{"formula": "a-InGaZnO4 (low density, 5.53 g/cc)", "case": "O atom (neighbours Ga at 1.90 Å (which has 5 O), Zn at 2.03 Å (5 O), In at 2.11 Å (3 O), Ga at 2.30 Å (5 O); 4.08 Å from the defect) at an O vacancy holding one H (charge 0; as H on metal; the missing O was bonded to 2 In, 1 Ga and 1 Zn; nearest metals Zn at 1.6 Å, In at 2.1 Å, In at 2.7 Å, Ga at 3.2 Å and Zn at 3.5 Å)", "xc": "HSE06 on r²SCAN geometries", "remark": "not checked against measurements; a learned potential made the glass; this form is never the stable one in HSE06", "¹⁷O isotropic hyperfine coupling constant [MHz]": -25.8, "principal ¹⁷O HFCC (smallest in magnitude) [MHz]": -14.4, "principal value of A(¹⁷O) with the second-largest magnitude [MHz]": -14.7, "¹⁷O hyperfine principal value (largest in magnitude) [MHz]": -48.3}
{"formula": "a-In–Ga–Zn–O with cation ratio In:Ga:Zn = 4:1:1", "case": "O atom (neighbours Ga at 1.85 Å (which has 3 O), Zn at 2.04 Å (4 O), Ga at 2.09 Å (5 O), In at 2.21 Å (5 O); 2.8 Å from the defect) at an O vacancy (charge +1; the missing O was bonded to 1 In, 1 Ga and 2 Zn; nearest metals Ga at 1.7 Å, Zn at 2.3 Å, In at 2.4 Å, Zn at 2.5 Å and Zn at 3.3 Å)", "xc": "LAK on r²SCAN geometries", "remark": "not checked against measurements; a learned potential made the glass; it may ionize in a larger cell; this form is never the stable one in HSE06", "¹⁷O isotropic hyperfine coupling constant [MHz]": -46.2, "principal ¹⁷O HFCC (smallest in magnitude) [MHz]": -37.2, "principal value of A(¹⁷O) with the second-largest magnitude [MHz]": -37.3, "¹⁷O hyperfine principal value (largest in magnitude) [MHz]": -64.0}
{"formula": "amorphous indium zinc oxide with an atomic In:Zn ratio of 1:3", "case": "O atom (neighbours Zn at 1.95 Å (which has 4 O), Zn at 1.97 Å (4 O), Zn at 1.98 Å (4 O), Zn at 2.00 Å (5 O); 2.35 Å from the defect) at interstitial H (charge 0; as H on metal; nearest metals Zn at 1.7 Å, Zn at 1.8 Å, Zn at 2.8 Å, Zn at 2.9 Å and In at 2.9 Å)", "xc": "LAK on r²SCAN geometries", "remark": "a learned potential made the glass; the structure isn't a minimum in HSE06; this form is never the stable one in HSE06", "¹⁷O isotropic hyperfine coupling constant [MHz]": -43.7, "principal ¹⁷O HFCC (smallest in magnitude) [MHz]": -16.8, "principal value of A(¹⁷O) with the second-largest magnitude [MHz]": -17.0, "¹⁷O hyperfine principal value (largest in magnitude) [MHz]": -97.4}
{"formula": "amorphous indium zinc oxide with an atomic In:Zn ratio of 1:1", "case": "O atom (neighbours Zn at 1.99 Å (which has 4 O), Zn at 2.07 Å (4 O), In at 2.18 Å (6 O), In at 2.26 Å (4 O); 2.71 Å from the defect) at an O vacancy (charge +1; the missing O was bonded to 2 In and 1 Zn; nearest metals In at 2.0 Å, Zn at 2.1 Å, In at 2.2 Å, In at 3.1 Å and In at 3.3 Å)", "xc": "r²SCAN", "remark": "not checked against measurements; a learned potential made the glass; it may ionize in a larger cell; this form is never the stable one in HSE06", "¹⁷O isotropic hyperfine coupling constant [MHz]": -43.7, "principal ¹⁷O HFCC (smallest in magnitude) [MHz]": -32.4, "principal value of A(¹⁷O) with the second-largest magnitude [MHz]": -32.6, "¹⁷O hyperfine principal value (largest in magnitude) [MHz]": -66.0}
{"formula": "amorphous indium gallium oxide with an atomic In:Ga ratio of 1:5", "case": "O atom (neighbours Ga at 1.85 Å (which has 4 O), Ga at 1.90 Å (4 O), Ga at 1.96 Å (5 O); 2.46 Å from the defect) at an O vacancy holding two H (charge +1; as two H on metals; the missing O was bonded to 1 In and 3 Ga; nearest metals Ga at 2.1 Å, Ga at 2.3 Å, In at 2.3 Å, Ga at 2.9 Å and In at 3.6 Å)", "xc": "r²SCAN", "remark": "a learned potential made the glass; the structure isn't a minimum in HSE06; this form is never the stable one in HSE06", "¹⁷O isotropic hyperfine coupling constant [MHz]": -22.9, "principal ¹⁷O HFCC (smallest in magnitude) [MHz]": -8.4, "principal value of A(¹⁷O) with the second-largest magnitude [MHz]": -9.1, "¹⁷O hyperfine principal value (largest in magnitude) [MHz]": -51.0}
{"formula": "a-In–Ga–Zn–O with cation ratio In:Ga:Zn = 1:3:6", "case": "O atom (neighbours Zn at 1.96 Å (which has 4 O), Zn at 1.97 Å (4 O), Zn at 1.98 Å (4 O), Zn at 2.10 Å (4 O); 2.47 Å from the defect) at interstitial H (charge 0; as H on metal; nearest metals Zn at 1.7 Å, In at 2.3 Å, Zn at 2.5 Å, Ga at 2.6 Å and Ga at 3.2 Å)", "xc": "HSE06 on r²SCAN geometries", "remark": "a learned potential made the glass; the structure isn't a minimum in HSE06; this form is never the stable one in HSE06", "¹⁷O isotropic hyperfine coupling constant [MHz]": -34.5, "principal ¹⁷O HFCC (smallest in magnitude) [MHz]": -21.1, "principal value of A(¹⁷O) with the second-largest magnitude [MHz]": -21.3, "¹⁷O hyperfine principal value (largest in magnitude) [MHz]": -61.2}
{"formula": "a-In–Ga–Zn–O with cation ratio In:Ga:Zn = 1:2:1", "case": "O atom (neighbours Ga at 1.85 Å (which has 4 O), Zn at 1.93 Å (4 O), Zn at 1.98 Å (5 O); 2.59 Å from the defect) at interstitial H (charge 0; as H on metal; nearest metals Zn at 1.7 Å, Ga at 2.3 Å, Ga at 2.6 Å, Ga at 2.9 Å and Ga at 3.0 Å)", "xc": "HSE06 on r²SCAN geometries", "remark": "a learned potential made the glass; this form is never the stable one in HSE06", "¹⁷O isotropic hyperfine coupling constant [MHz]": -15.3, "principal ¹⁷O HFCC (smallest in magnitude) [MHz]": -0.3, "principal value of A(¹⁷O) with the second-largest magnitude [MHz]": -0.5, "¹⁷O hyperfine principal value (largest in magnitude) [MHz]": -44.9}
{"formula": "amorphous Ga-Zn oxide (Ga:Zn = 1:1)", "case": "O atom (neighbours Ga at 1.88 Å (which has 4 O), Ga at 1.91 Å (4 O), Ga at 1.92 Å (4 O); 2.91 Å from the defect) at an O vacancy (charge +1; the missing O was bonded to 1 Ga and 2 Zn; nearest metals Ga at 1.6 Å, Zn at 1.6 Å, Zn at 2.5 Å, Ga at 3.3 Å and Ga at 3.3 Å)", "xc": "HSE06 on r²SCAN geometries", "remark": "not checked against measurements; a learned potential made the glass; this form is never the stable one in HSE06", "¹⁷O isotropic hyperfine coupling constant [MHz]": -94.0, "principal ¹⁷O HFCC (smallest in magnitude) [MHz]": -81.0, "principal value of A(¹⁷O) with the second-largest magnitude [MHz]": -81.0, "¹⁷O hyperfine principal value (largest in magnitude) [MHz]": -119}
{"formula": "a-In–Ga–Zn–O with cation ratio In:Ga:Zn = 1:3:2", "case": "O atom (neighbours Ga at 1.85 Å (which has 3 O), Zn at 2.01 Å (4 O), In at 2.05 Å (4 O); 2.82 Å from the defect) at an O vacancy holding one H (charge 0; as H on metal; the missing O was bonded to 2 Ga and 1 Zn; nearest metals Ga at 1.7 Å, Zn at 2.0 Å, Ga at 2.8 Å, Ga at 3.3 Å and Ga at 3.3 Å)", "xc": "r²SCAN", "remark": "not checked against measurements; a learned potential made the glass; it may ionize in a larger cell; this form is never the stable one in HSE06", "¹⁷O isotropic hyperfine coupling constant [MHz]": -68.0, "principal ¹⁷O HFCC (smallest in magnitude) [MHz]": -46.0, "principal value of A(¹⁷O) with the second-largest magnitude [MHz]": -47.0, "¹⁷O hyperfine principal value (largest in magnitude) [MHz]": -111}
{"formula": "a-In–Ga–Zn–O with cation ratio In:Ga:Zn = 3:1:2", "case": "O atom (neighbours Zn at 1.96 Å (which has 4 O), In at 2.04 Å (5 O), In at 2.10 Å (6 O); 2.44 Å from the defect) at interstitial H (charge 0; as H on metal; nearest metals Zn at 1.7 Å, In at 2.6 Å, In at 2.7 Å, Zn at 3.0 Å and Ga at 3.0 Å)", "xc": "HSE06 on r²SCAN geometries", "remark": "a learned potential made the glass; the structure isn't a minimum in HSE06; this form is never the stable one in HSE06", "¹⁷O isotropic hyperfine coupling constant [MHz]": -53.0, "principal ¹⁷O HFCC (smallest in magnitude) [MHz]": -38.0, "principal value of A(¹⁷O) with the second-largest magnitude [MHz]": -38.3, "¹⁷O hyperfine principal value (largest in magnitude) [MHz]": -82.7}
{"formula": "a-In–Ga–Zn–O with cation ratio In:Ga:Zn = 1:1:2", "case": "O atom (neighbours Zn at 1.89 Å (which has 3 O), Zn at 1.95 Å (4 O), In at 2.14 Å (5 O); 3.33 Å from the defect) at an O vacancy (charge +1; the missing O was bonded to 1 In, 1 Ga and 2 Zn; nearest metals Zn at 1.8 Å, Zn at 2.1 Å, In at 2.1 Å, Ga at 2.4 Å and Zn at 3.5 Å)", "xc": "HSE06 on r²SCAN geometries", "remark": "not checked against measurements; a learned potential made the glass; it may ionize in a larger cell; this form is never the stable one in HSE06", "¹⁷O isotropic hyperfine coupling constant [MHz]": -43.8, "principal ¹⁷O HFCC (smallest in magnitude) [MHz]": -34.2, "principal value of A(¹⁷O) with the second-largest magnitude [MHz]": -34.6, "¹⁷O hyperfine principal value (largest in magnitude) [MHz]": -62.6}
{"formula": "non-crystalline Ga2O3", "case": "O atom (neighbours Ga at 1.83 Å (which has 4 O), Ga at 1.87 Å (4 O), Ga at 1.90 Å (4 O); 2.7 Å from the defect) at interstitial H (charge 0; as a hydroxyl; nearest metals Ga at 2.1 Å, Ga at 2.5 Å, Ga at 2.6 Å, Ga at 3.0 Å and Ga at 3.0 Å)", "xc": "HSE06 on r²SCAN geometries", "remark": "not checked against measurements; a learned potential made the glass; it may ionize in a larger cell; this form is never the stable one in HSE06", "¹⁷O isotropic hyperfine coupling constant [MHz]": -111, "principal ¹⁷O HFCC (smallest in magnitude) [MHz]": -101, "principal value of A(¹⁷O) with the second-largest magnitude [MHz]": -101, "¹⁷O hyperfine principal value (largest in magnitude) [MHz]": -130}
{"formula": "amorphous In-Ga-Zn oxide (In:Ga:Zn = 1:4:1)", "case": "O atom (neighbours Ga at 1.82 Å (which has 3 O), Zn at 1.94 Å (4 O), In at 2.14 Å (6 O); 2.84 Å from the defect) at an O vacancy (charge +1; the missing O was bonded to 3 Ga; nearest metals Ga at 1.7 Å, Ga at 2.0 Å, Ga at 2.1 Å, Ga at 2.8 Å and Ga at 3.4 Å)", "xc": "LAK on r²SCAN geometries", "remark": "not checked against measurements; a learned potential made the glass; this form is never the stable one in HSE06", "¹⁷O isotropic hyperfine coupling constant [MHz]": -55.0, "principal ¹⁷O HFCC (smallest in magnitude) [MHz]": -44.3, "principal value of A(¹⁷O) with the second-largest magnitude [MHz]": -45.0, "¹⁷O hyperfine principal value (largest in magnitude) [MHz]": -75.9}
{"formula": "a-In–Ga–Zn–O with cation ratio In:Ga:Zn = 2:1:1", "case": "O atom (neighbours Zn at 1.97 Å (which has 4 O), In at 2.02 Å (4 O), In at 2.23 Å (6 O), In at 2.48 Å (6 O); 2.42 Å from the defect) at an O vacancy (charge +1; the missing O was bonded to 2 In and 2 Zn; nearest metals Zn at 1.8 Å, Zn at 1.9 Å, In at 2.0 Å, In at 2.4 Å and Ga at 3.7 Å)", "xc": "LAK on r²SCAN geometries", "remark": "not checked against measurements; a learned potential made the glass; it may ionize in a larger cell; this form is never the stable one in HSE06", "¹⁷O isotropic hyperfine coupling constant [MHz]": -50.4, "principal ¹⁷O HFCC (smallest in magnitude) [MHz]": -41.7, "principal value of A(¹⁷O) with the second-largest magnitude [MHz]": -42.4, "¹⁷O hyperfine principal value (largest in magnitude) [MHz]": -67.2}
{"formula": "a-In–Ga–Zn–O with cation ratio In:Ga:Zn = 2:1:2", "case": "O atom (neighbours Ga at 1.87 Å (which has 4 O), Zn at 1.99 Å (4 O), In at 2.16 Å (6 O); 2.61 Å from the defect) at interstitial H (charge 0; as H on metal; nearest metals Zn at 1.7 Å, Zn at 2.8 Å, Ga at 2.9 Å, In at 3.2 Å and In at 3.3 Å)", "xc": "HSE06 on r²SCAN geometries", "remark": "a learned potential made the glass; the structure isn't a minimum in HSE06; this form is never the stable one in HSE06", "¹⁷O isotropic hyperfine coupling constant [MHz]": -27.1, "principal ¹⁷O HFCC (smallest in magnitude) [MHz]": -13.4, "principal value of A(¹⁷O) with the second-largest magnitude [MHz]": -13.5, "¹⁷O hyperfine principal value (largest in magnitude) [MHz]": -54.6}
{"formula": "amorphous indium zinc oxide with an atomic In:Zn ratio of 1:5", "case": "O atom (neighbours Zn at 1.97 Å (which has 4 O), Zn at 2.04 Å (4 O), In at 2.11 Å (5 O), Zn at 2.18 Å (4 O); H at 2.18 Å; 2.18 Å from the defect) at interstitial H (charge 0; as H on metal; nearest metals Zn at 1.6 Å, Zn at 1.8 Å, In at 2.7 Å, Zn at 2.9 Å and Zn at 2.9 Å)", "xc": "HSE06 on r²SCAN geometries", "remark": "a learned potential made the glass; the structure isn't a minimum in HSE06; this form is never the stable one in HSE06", "¹⁷O isotropic hyperfine coupling constant [MHz]": -50.0, "principal ¹⁷O HFCC (smallest in magnitude) [MHz]": -24.0, "principal value of A(¹⁷O) with the second-largest magnitude [MHz]": -25.0, "¹⁷O hyperfine principal value (largest in magnitude) [MHz]": -101}